Within r2SCAN, a neutral V_Ir center in CaRuIrSi2 (space group I-4m2) (25-atom cell, chemical potentials of the pure elements) is found to have a ΔE_f of 3.3 eV.
Al substituting for Sn (next to 3 S and 3 Se) in Hf2Sn2S5Se3 (space group P3m1) (1 in 6) was studied in vdW-DF-C09 (remark: doubtful), where its net magnetic moment of the simulation cell (spin only) equals 0.133 μ_B and its highest spin magnetic moment among all atomic sites equals 0.036 μ_B.
An In_Sn center (site 2 of 3) in Sn3GeSi6 (space group R3m) (1 out of 12) was studied in PBEsol (remark: doubtful), where its net magnetic moment of the simulation cell (spin only) equals 0.317 μ_B and its highest spin magnetic moment among all atomic sites equals 0.020 μ_B.
Within rVV10, a freestanding sheet of Hf2SSe3 (space group Pmn21) (2-layer-thick film) (remark: doubtful) is found to have a VBM depth below vacuum of 5.7 eV.
Within HSE06, IrPd3In4 (space group P4/mmm) is found to have a near-Fermi-level density of states (DOS, window half-width ≈ 0.4 eV) of 0.236 states/eV per atom.
Within optB88-vdW, Zr substituting for Al (site 1 of 2) in D022 TiAl3 (space group I4/mmm) (1 in 27) is found to have a near-Fermi-level density of states (DOS, window half-width ≈ 0.4 eV) of 0.491 states/eV per atom.
Within PBEsol, a (100) film of AuIn3 (about 10 Å thick, with Cu for the outermost In) (remark: doubtful: the cells may differ in a second way, such as a distortion that only some of them made, so their differences needn't come from the stated change) is found to have a vacuum work function of 4.4 eV.
An Ag_Sn center in α-SnSe (1 out of 16) was studied in r2SCAN+rVV10, where its calculated largest energy gap near the Fermi level equals 0.810 eV and its calculated energy separation between the highest filled and lowest empty states equals 0.000 eV. In experiments on undoped SnSe (orthorhombic, Pnma), the band gap is 0.9 eV.
A Sn_Sb center (site 3 of 6) in InAl5Sb6 (space group Pm) (with 8.33% tin) was studied in r2SCAN, where its lattice parameter along the a axis equals 7.643 Å, its lattice parameter b equals 4.406 Å, its lattice parameter c equals 10.85 Å, its avg. dopant–NN distance (4 neighbors) equals 2.689 Å and its relative change in mean atomic volume equals 0.110 %.
Zr3TiFe4H4 (space group Fmm2) was studied in r2SCAN (remark: doubtful), where its mean nearest-neighbor separation equals 1.916 Å, its lattice parameter along the a axis equals 6.384 Å, its lattice parameter b equals 9.175 Å, its lattice parameter c equals 9.246 Å, its average distance from Ti to its 4 nearest neighbors equals 2.261 Å and its average distance from Zr to its 4 nearest neighbors equals 2.308 Å.
Sc4Pd2AuIn (space group R-3m) was studied in PBEsol, where its near-Fermi-level density of states (DOS, window half-width ≈ 0.2 eV) equals 0.754 states/eV per atom, its polycrystalline shear modulus in the Voigt-Reuss-Hill approximation equals 33.23 GPa, its isotropic Young's modulus in the Voigt–Reuss–Hill (VRH) scheme equals 90.39 GPa, its single-crystal elastic constant C11 equals 158.9 GPa, its single-crystal elastic constant C12 equals 91.48 GPa and its single-crystal elastic constant C13 equals 75.86 GPa.
Within HSE06, a neutral V_Mo center (next to 1 S, 2 Se and 3 Te) in a sheet of Mo2SSeTe2 (36-atom supercell) is found to have a calculated largest energy gap near the Fermi level of 0.583 eV, a calculated energy separation between the highest filled and lowest empty states of 0.583 eV, a net magnetic moment of the simulation cell (spin only) of 2 μ_B and a highest spin magnetic moment among all atomic sites of 0.436 μ_B.
KAlS2(001) (space group C2/c) (5.1 Å thick film) was studied in HSE06 (remark: doubtful: the cells may differ in a second way, such as a distortion that only some of them made, so their differences needn't come from the stated change), where its calculated bandgap equals 3.8 eV.
A neutral Mo-on-W antisite (site 3 of 3) in TaW6Mo (space group P4/mmm) (32-atom cell) was studied in PBEsol, where its near-Fermi-level density of states (DOS, window half-width ≈ 0.4 eV) equals 0.429 states/eV per atom.
Within r2SCAN, KAuCl2(11-20) (space group P63/mmc) (9.9 Å thick film) is found to have a mean nearest-neighbor separation of 2.471 Å, a slab thickness between the outermost nuclei of 7.429 Å and a shortest interatomic contact of 2.270 Å.
Within PBEsol, the (110) surface of KInSe (space group Cmcm) (11.8 Å film) is found to have a VBM depth below vacuum of 4.0 eV.
A freestanding sheet of Zr3S3Se2Te (space group Cm) (1-layer) was studied in rev-vdW-DF2, where its E_form equals -1.4 eV per atom.
Cs2Rb2Na4Se3S (space group I4mm) was studied in PBEsol, where its CBM effective mass equals 0.24 m_0.
An In_Sc center (site 2 of 2) in Sc4GaN5 (space group I4/mmm) (1 out of 20) was studied in PBEsol, where its ΔE_sub equals 4.8 eV.
A P_N center (6-fold site) in Mg5ZnN4 (space group Pmmn) (1 out of 16) was studied in DD-r2SCANH, where its calculated largest energy gap near the Fermi level equals 2.396 eV and its calculated energy separation between the highest filled and lowest empty states equals 2.396 eV.
Within EAM (force field), Fe2Co3Ni2 (space group R3m) is found to have a lowest zone-center optical phonon frequency (negative if imaginary) of 50.54 cm^-1.
YCd2SbO6 (space group R3) was studied in PBE0, where its calculated largest energy gap near the Fermi level equals 4.266 eV and its calculated energy separation between the highest filled and lowest empty states equals 4.266 eV.
Within PET-OMAD-S (machine-learned potential), Mg2Ru2P (space group P4/mbm) is found to have a single-crystal elastic constant C44 of 39.88 GPa, a Hill-averaged Poisson ratio of 0.304, a v_L (polycrystal) of 5.953 km/s, a transverse elastic wave velocity in the polycrystal of 3.158 km/s and a θ_D from the mean sound velocity of 420.8 K.
Co3Al3Si4 (space group Im-3m) was studied in PBEsol, where its near-Fermi-level density of states (DOS, window half-width ≈ 0.4 eV) equals 0.290 states/eV per atom.
Within LDA, C substituting for Se (next to 1 Ti and 2 Zr) in ZrTiSe4 (space group P2/m) (1 in 16) is found to have a near-Fermi-level density of states (DOS, window half-width ≈ 0.4 eV) of 0.326 states/eV per atom.
Within PBEsol, BaZnInGa2(010) (space group Imm2) (11.3 Å thick film) is found to have a calculated bandgap of 0.0 eV.
Within HSE06, YMg7C8N16 (space group P2/m) (large pair separation) is found to have a calculated largest energy gap near the Fermi level of 4.501 eV and a calculated energy separation between the highest filled and lowest empty states of 0.000 eV.
Within PET-OMAD-S (machine-learned potential), a neutral La_i center in La4Zn3Bi8 (space group Fmm2) (30-atom cell, chemical potentials of the pure elements) is found to have a ΔE_f of 0.3 eV.
Ti2Ru4PtAl3(11-20) (space group R3m) (8.5 Å thick film) was studied in r2SCAN, where its near-Fermi-level density of states (DOS, window half-width ≈ 0.2 eV) equals 0.561 states/eV per atom.
A neutral Ga vacancy in InGaAl2N4 (space group Amm2) (32-atom cell) was studied in HSE06, where its net magnetic moment of the simulation cell (spin only) equals 3 μ_B and its highest spin magnetic moment among all atomic sites equals 0.539 μ_B.
Within r2SCAN, an Ag_Mg center in BaSr2Mg (space group C2/m) (1 out of 8) (remark: doubtful: it includes the strain energy of another functional's geometry) is found to have a ΔE_sub of -0.2 eV.
Within r2SCAN, a Mn_Ag center in AgCu2PS4 (space group Pmn21) (1 out of 4) is found to have a lattice parameter along the a axis of 7.573 Å, a lattice parameter b of 6.307 Å, a lattice parameter c of 6.156 Å, an avg. dopant–NN distance (4 neighbors) of 2.388 Å and a relative change in mean atomic volume of -0.474 %.